With rev-vdW-DF2, we obtain for Mn_3/CH3–Si(111) (one CH3 on each top-layer Si atom) (best structure from the search, no reaction with the substrate) (remark: the same calculation in r2SCAN+rVV10 missed its lab check; may include a change of the surface itself; rests on an intact structure that is metastable against reacting with the surface) a binding energy per atom against free atoms (positive if bound) of 0.78 eV.